Calculated properties

With r²SCAN+rVV10, we obtain for interstitial Cl in HgCd3Te4 (I-42m) (remark: may include the filling of a band) a binding energy of an extra chlorine atom to the host lattice of -0.38 eV.
Calculations on LiPdTe (F-43m) with DFT-r2SCAN yield a formation energy per atom of -0.71 eV atom⁻¹.
With DFT-r2SCAN, we obtain for the (110) Fe5Al3 surface (Im-3m) a specific surface energy of 1.91 J/m².
Calculations on In15Ge16TcTe48 (C2) with r²SCAN+rVV10 yield a mean atomic volume of 31.7 Å³/atom.
Calculations on CuAlOS (P21/c) with DFT-r2SCAN yield a shear modulus μ of 22 GPa and a Young's modulus (Y) of 58 GPa.
Calculations on the N_O defect in rutile tin dioxide (P42/mnm) with the study of a defect in HSE06 (with r²SCAN's lattice and size correction) yield a defect acceptor charge transition level (CTL) relative to EV from the HSE06 hybrid functional of 2.50 eV and a deepest defect transition level measured from the nearer of the VBM and CBM (HSE06) of 0.34 eV.
Calculations on the (10-10) Sr3Ga3SbSi2O14 surface (P321) with DFT-r2SCAN yield a specific surface energy of 1.08 J/m².
Calculations on K7Ca8Bi8CuCl48 (P1) with HSEsol yield a theoretical density of 2.93 g/cc and an energy relative to competing phases of 6 meV/atom.
With DFT-r2SCAN, we obtain for Cu2GeTe3 (Cc) a bulk modulus B0 of 55 GPa.
Calculations on Al8SbAs7 (F-43m) with DFT-HSE06 yield a theoretical band gap of 1.65 eV.
Calculations on the (001) Ca2Pd4As3 surface (I-4m2) with DFT-r2SCAN yield a specific surface energy of 0.86 J/m².
With DFT-r2SCAN, we obtain for the He_i defect in Hf2AuN (P63/mmc) a binding energy of an extra helium atom to the host lattice of -2.78 eV, a volume change on inserting one He atom of 5.4 Å3 and a He-induced change in net cell magnetic moment (one atom added) of 0.00 μB.
With vdW-DF-cx, we obtain for Zr2PSe2 (R-3m) a magnetic moment of 0.00 μB per atom.
With G0W0 with spin-orbit coupling, we obtain for Zn5TeSe4 (R3m) a theoretical band gap of 1.51 eV.
With DFT-HSE06, we obtain for NaNbO2 (P63/mmc) a theoretical band gap of 2.28 eV.
With DFT-HSE06, we obtain for Zn4Fe4Rh3TiO16 (C2/c) a theoretical density of 6.01 g/cc and an energy relative to competing phases of 15 meV/atom.
With HSEsol, we obtain for Ba15CrSn8Te24 (P1) a formation energy per atom of -1.32 eV atom⁻¹.
With r²SCAN+U, we obtain for the (001) tavorite-type LiCr(PO4)F surface (on: cation) an E_ads(H2O) on a metal or metalloid ion of -1.21 eV.
Calculations on Pt15Sc16WO56 (R-3m) with DFT-r2SCAN yield a mean atomic volume of 10.9 Å³/atom.
With DFT-r2SCAN, we obtain for BaCuSb (P63/mmc) a shear modulus μ of 32 GPa and a Young's modulus (Y) of 80 GPa.
With DFT-PBEsol, we obtain for Pb6IrO12 (R-3) a formation energy per atom of -0.96 eV atom⁻¹.
Calculations on Ag2ZrF7 (C2/c) with r²SCAN+rVV10 yield a formation energy per atom of -2.70 eV atom⁻¹.
With DFT-r2SCAN, we obtain for YMoNF (Pnma) (no spin) a theoretical density of 5.62 g/cc, an E_coh per atom of 5.54 eV atom⁻¹ and a density of states at the Fermi level of 0.247 per eV per atom.
Calculations on Hf4N5 (I4/m) with DFT-r2SCAN yield an elongation of the equilibrium crystal shape of 1.01, a flatness of the Wulff polyhedron of 1, a largest {hkl} Wulff area fraction of 61 %, a weighted surface energy γ̄ (Wulff shape) of 1.429 J/m², an E_f of a 5 nm nanoparticle of -1.693 eV atom⁻¹ and a particle sphericity from the Wulff construction of 0.83.
Calculations on Hf3FeGe3 (C2/m) with DFT-r2SCAN yield a mean atomic volume of 17.1 Å³/atom.
With DFT-r2SCAN, we obtain for LaNbN2 (P63/mmc) (elements: metals) a minimum site-exchange energy of two unlike atoms of 3.80 eV.
Calculations on FeIr5 (Cmmm) with DFT-r2SCAN yield a shear modulus μ of 192 GPa and a Young's modulus (Y) of 482 GPa.
With r²SCAN+U, we obtain for monoclinic manganese metagermanate a bulk modulus B0 of 116 GPa.
Calculations on nitronium hexafluoroarsenate (C2/m) (start: r²SCAN) with GW (G0W0 from r²SCAN) yield a theoretical band gap of 9.59 eV.
With DFT-r2SCAN, we obtain for the (100) Sc2CuGa8 surface (P4/mmm) a specific surface energy of 0.97 J/m².
With DFT-r2SCAN, we obtain for the (110) layered perovskite Sr2MoO4 surface a specific surface energy of 1.10 J/m².
Calculations on NbNiOs (P63/mmc) with r²SCAN+rVV10 yield a formation energy per atom of -0.30 eV atom⁻¹.